Calculated properties

* zinc-blende SiGe (F-43m), Ga on Si's site next to a vacancy of Si, an ordered alloy, charge 0, spin 1/2, about C1 symmetry, nucleus: Ga with 4 Ge at 2.42 to 2.56 Å, part of the defect, 4.38 Å from the atom with the most spin: PBEsol on HSE06 geometries atomic spin population (Voronoi partitioning) 0.006 electrons
* Si, zinc-cobalt pair (Zn_Si–Coᵢ), charge -1, spin 1, about C3v symmetry, nucleus: Co with 1 Zn at 2.40 Å and 9 Si at 2.48 to 2.78 Å, part of the defect and with the most spin: HSE06 atomic spin population (Voronoi partitioning) 1.788 electrons, Ns↑ − Ns↓ in the atom's PAW sphere 0.008 electrons, l = 1 component of the spin population in the atom's PAW sphere 0.009 electrons, d-projected spin magnetization within the atom's PAW sphere 1.780 electrons
* 4H-SiC (P63mc), vanadium (V, which isn't a vacancy) on Si's site next to a vacancy of C, 4H polytype, charge +1, spin 1, on the hexagonal site of C and the hexagonal site of Si, about C3v symmetry, nucleus: Si with 4 C at 1.86 to 1.90 Å, 3.09 Å from the atom with the most spin, mean of 6 alike: r2SCAN on HSE06 geometries atomic spin population (Voronoi partitioning) 0.008 electrons
* low quartz (SiO₂), gallium-gallium pair (Ga_Si–Ga_Si), charge -1, spin 1/2, about C1 symmetry, nucleus: Si with 4 O at 1.59 to 1.62 Å, 3.99 Å from the atom with the most spin: PBEsol on HSE06 geometries atomic spin population (Voronoi partitioning) 0.000 electrons
* monoclinic ZrO₂ (P2₁/c), magnesium-tantalum pair (Mg_Zr–Ta_Zr), charge -2, spin 1/2, about C1 symmetry, nucleus: Zr with 7 O at 2.07 to 2.26 Å, 3.47 Å from the atom with the most spin: DD-PBE0 on HSE06 geometries atomic spin population (Voronoi partitioning) 0.016 electrons
* baddeleyite-type HfO₂, iridium in an interstitial position, charge +2, spin 1/2, about Ci symmetry, nucleus: Hf with 7 O at 2.04 to 2.25 Å and 1 Ir at 2.58 Å, 2.58 Å from the atom with the most spin, mean of 2 alike: DD-PBE0 on HSE06 geometries atomic spin population (Voronoi partitioning) -0.004 electrons
* InP, vacancy-hydrogen pair (V_P–Hᵢ), charge +1, spin 1/2, about Cs symmetry, nucleus: P with 4 In at 2.55 to 2.56 Å, 6.46 Å from the atom with the most spin, mean of 2 alike: DD-PBE0 on HSE06 geometries (remark: this charge is never the stable one) atomic spin population (Voronoi partitioning) 0.017 electrons
* zinc-blende GaAs (F-43m), Ti on Ga's site, charge 0, spin 1/2, about D2d symmetry, nucleus: Ti with 4 As at 2.51 to 2.52 Å, part of the defect and with the most spin: DD-PBE0 on HSE06 geometries atomic spin population (Voronoi partitioning) 0.945 electrons
* ZrHfO₄ (Pc), yttrium substituting for zirconium, polar orthorhombic phase, Hf and Zr in alternate (001) planes, charge 0, spin 1/2, about C1 symmetry, nucleus: Hf with 7 O at 2.09 to 2.24 Å, 2.11 Å from the atom with the most spin: r2SCAN on HSE06 geometries (remark: a lower, rearranged state exists) atomic spin population (Voronoi partitioning) -0.011 electrons
* θ-Al₂O₃ (C2/m), fluorine-fluorine pair (F_O–F_O), charge -1, spin 1/2, on the O site with 3 Al at a mean 1.83 Å and the O site with 3 Al at a mean 1.79 Å, about C1 symmetry, nucleus: F with 3 Al at 1.96 to 2.02 Å and 1 F at 2.14 Å, part of the defect, 1.98 Å from the atom with the most spin: PBEsol on HSE06 geometries atomic spin population (Voronoi partitioning) 0.028 electrons
* hafnon (HfSiO₄), manganese substituting for hafnium, charge -2, spin 5/2, about D2d symmetry, nucleus: Si with 4 O at 1.60 to 1.64 Å, 3.0 Å from the atom with the most spin, mean of 2 alike: DD-PBE0 on HSE06 geometries atomic spin population (Voronoi partitioning) 0.000 electrons
* cubic Y₂O₃ (Ia3̄), bismuth substituting for yttrium, charge +1, spin 1/2, on the Y site with 6 O at a mean 2.28 Å, about S6 symmetry, nucleus: Bi with 6 O at 2.25 to 2.26 Å, part of the defect and with the most spin: HSE06 (remark: this charge is never the stable one) atomic spin population (Voronoi partitioning) 0.182 electrons, Ns↑ − Ns↓ in the atom's PAW sphere 0.234 electrons, l = 1 component of the spin population in the atom's PAW sphere -0.044 electrons, d-projected spin magnetization within the atom's PAW sphere -0.001 electrons